DFT results

CsNi12AlTi2O18 [C2/m, No. 12]; r2SCAN+U; density 5.37 g cm⁻³; energy above the convex hull of competing phases 56 meV per atom
CdZn3Be4Se8 [P-42m, No. 111]; r2SCAN; density 4.94 g cm⁻³; energy above the convex hull of competing phases 46 meV per atom; cohesion energy 3.39 eV per atom
SrCd2As6O18 [R-3m]; r2SCAN+rVV10; density 5.65 g cm⁻³; energy above the convex hull of competing phases 15 meV per atom; cohesion energy 4.38 eV per atom
Mo7Tc2Pb [Cmcm, No. 63]; r2SCAN+rVV10; density 10.78 g cm⁻³; energy above the convex hull of competing phases 55 meV per atom; cohesion energy 5.79 eV per atom; N(EF) 0.58 per eV per atom
KLi3TiO4 [P-1, No. 2]; r2SCAN+rVV10; density 2.74 g cm⁻³; energy above the convex hull of competing phases -27 meV per atom; cohesion energy 5.02 eV per atom
Pd8Cu7In3 [Cmmm, No. 65]; vdW-DF-cx; density 10.60 g cm⁻³; energy above the convex hull of competing phases 42 meV per atom; N(EF) 0.27 per eV per atom
Fe3GaSi2 [P6/mmm, No. 191]; r2SCAN; density 6.01 g cm⁻³; energy above the convex hull of competing phases 15 meV per atom; cohesion energy 4.57 eV per atom; N(EF) 0.26 per eV per atom
Ni10Zn8GeAs2 [P-3m1, No. 164]; r2SCAN; density 8.16 g cm⁻³; energy above the convex hull of competing phases 48 meV per atom; cohesion energy 3.45 eV per atom; N(EF) 0.49 per eV per atom
BaPa2O6 [P-31m, No. 162]; r2SCAN; density 6.89 g cm⁻³; energy above the convex hull of competing phases 91 meV per atom; cohesion energy 7.24 eV per atom
Ba5Sc2Nb3Te5 [I4/mmm, No. 139]; PBEsol; density 5.58 g cm⁻³; energy above the convex hull of competing phases 80 meV per atom; N(EF) 0.61 per eV per atom
GaAlS2 [C2/c, No. 15]; r2SCAN+rVV10; density 2.86 g cm⁻³; energy above the convex hull of competing phases 167 meV per atom; cohesion energy 4.05 eV per atom
Li3MnAg4Sn4 [P-43m]; r2SCAN; density 6.30 g cm⁻³; energy above the convex hull of competing phases 130 meV per atom; cohesion energy 2.77 eV per atom; N(EF) 0.38 per eV per atom
Pb29TeSe30 [P4/m, No. 83]; HSEsol; density 8.34 g cm⁻³; energy above the convex hull of competing phases 19 meV per atom
Ta3SeI4Br3 [P6_3mc, No. 186]; r2SCAN+rVV10; density 7.15 g cm⁻³; energy above the convex hull of competing phases -6 meV per atom; cohesion energy 4.26 eV per atom
VRu2Os3 [P-62m, No. 189]; r2SCAN; density 16.62 g cm⁻³; energy above the convex hull of competing phases 55 meV per atom; cohesion energy 7.01 eV per atom; N(EF) 1.02 per eV per atom
Fe18CoGa4Te4 [P4/mmm, No. 123]; r2SCAN; density 7.58 g cm⁻³; energy above the convex hull of competing phases 125 meV per atom; cohesion energy 4.07 eV per atom; N(EF) 0.42 per eV per atom
Cs6SbTe5O11F7 [P1]; r2SCAN+rVV10; density 4.82 g cm⁻³; energy above the convex hull of competing phases 18 meV per atom; cohesion energy 3.85 eV per atom
Zr2O3Te [Pca2_1, No. 29]; r2SCAN+rVV10; density 6.33 g cm⁻³; cohesion energy 6.92 eV per atom
RaRhAl4 [Pmma, No. 51]; PBEsol; density 5.56 g cm⁻³; N(EF) 0.36 per eV per atom
Ga3CrO6 [I-4m2, No. 119]; r2SCAN+U; density 5.64 g cm⁻³; energy above the convex hull of competing phases 13 meV per atom
SOD-ZnO; PBEsol; density 4.67 g cm⁻³; energy above the convex hull of competing phases 89 meV per atom [observed: ZnO (hexagonal, P63mc): density = 5606 kg/m³ (293 K)]
ScCo8Ru8InAl14 [P-4m2, No. 115]; r2SCAN; density 7.35 g cm⁻³; energy above the convex hull of competing phases 27 meV per atom; cohesion energy 5.11 eV per atom; N(EF) 0.30 per eV per atom
PdCO3 [P-3m1, No. 164]; r2SCAN+rVV10; density 3.75 g cm⁻³; energy above the convex hull of competing phases 149 meV per atom; cohesion energy 5.07 eV per atom
CaLa31O32Se8S16 [Pmm2, No. 25]; r2SCAN; density 5.52 g cm⁻³; energy above the convex hull of competing phases 19 meV per atom; cohesion energy 6.32 eV per atom
Na3Sr2CaIn3O9 [C2]; r2SCAN; density 5.30 g cm⁻³; cohesion energy 4.55 eV per atom
Sc2Ir3Al9 [Cmcm, No. 63]; r2SCAN; density 6.80 g cm⁻³; energy above the convex hull of competing phases -70 meV per atom; cohesion energy 5.31 eV per atom; N(EF) 0.33 per eV per atom
Ag5Hf2F13 [P-1, No. 2]; r2SCAN+rVV10; density 7.53 g cm⁻³; energy above the convex hull of competing phases 10 meV per atom; cohesion energy 4.70 eV per atom
LiFeVO4 [Imma, No. 74]; r2SCAN+U; density 4.10 g cm⁻³; energy above the convex hull of competing phases 10 meV per atom
CsTcO4 [Pbcn, No. 60]; r2SCAN+rVV10; density 4.00 g cm⁻³; energy above the convex hull of competing phases 24 meV per atom; cohesion energy 4.99 eV per atom
Sr10Ni5O19 [C2/m]; r2SCAN; density 5.51 g cm⁻³; energy above the convex hull of competing phases 32 meV per atom; cohesion energy 5.05 eV per atom
Li3CuF6 [R-3]; r2SCAN+U; density 3.30 g cm⁻³; energy above the convex hull of competing phases 8 meV per atom
HfTi3GeSi7 [P-1, No. 2]; r2SCAN; density 5.56 g cm⁻³; energy above the convex hull of competing phases 71 meV per atom; cohesion energy 5.23 eV per atom; N(EF) 0.35 per eV per atom